DFT results

OsRuAl4 (C2/m), neutral Al vacancy (next to 9 Al, 3 Os and 2 Ru), 36-atom cell, from the pure elements | LAK (remark: doubtful: it includes the strain energy of another functional's geometry) | energy of formation 3.27 eV
NbMoTe4 (P-6m2, hexagonal), neutral V_{Nb} defect, relative to the pure elements, supercell of 24 atoms | LDA (remark: doubtful: it includes the strain energy of another functional's geometry) | energy of formation 2.63 eV
TaNb2C3 (I4/mmm), neutral C vacancy (next to 5 Nb and 1 Ta), 30-atom cell, from the pure elements | PBEsol (remark: doubtful: it includes the strain energy of another functional's geometry) | energy of formation 0.35 eV
Ag2Ba2CS (P-6m2, hexagonal), neutral S_{i} defect, relative to the pure elements, supercell of 24 atoms | MACE-MPA-0 (machine-learned potential) | energy of formation 1.99 eV
MoWS2Se2 (P3m1, trigonal), neutral Se_{W} defect, relative to the pure elements, supercell of 24 atoms | PBE+D3(BJ) | energy of formation 5.49 eV
ordered Mg0.5Cd0.5S (R-3m, rhombohedral), neutral O_{i} defect, relative to the pure elements, supercell of 28 atoms | vdW-DF-cx | energy of formation -0.96 eV
Ge5Si7 (P3m1), neutral Ge vacancy (site 1 of 5), 36-atom cell, Si-rich | PBEsol | energy of formation 2.40 eV
ordered MoS0.25Te1.75 (P3m1, trigonal), neutral Te_{i} defect, relative to the pure elements, supercell of 36 atoms | SevenNet-l3i5 (machine-learned potential) (remark: doubtful: it includes the strain energy of another functional's geometry) | energy of formation 1.84 eV
BaTiO3 (Pm), neutral Ba interstitial, 30-atom cell, from the pure elements | RPBE (remark: doubtful: it includes the strain energy of another functional's geometry) | energy of formation 8.52 eV
Be5Sc (P6/mmm), neutral N interstitial, 36-atom cell, Sc-rich | SevenNet-0 (machine-learned potential) | energy of formation -0.81 eV
BiAgBa (P63/mmc, hexagonal), neutral H_{i} defect, relative to the pure elements, supercell of 24 atoms | WC (remark: doubtful: it includes the strain energy of another functional's geometry) | energy of formation 0.28 eV
wurtzite ZnSe (P63mc, hexagonal), neutral C_{i} defect, Zn-rich limit, 36-atom supercell | PET-OMat-S (machine-learned potential) | energy of formation 5.02 eV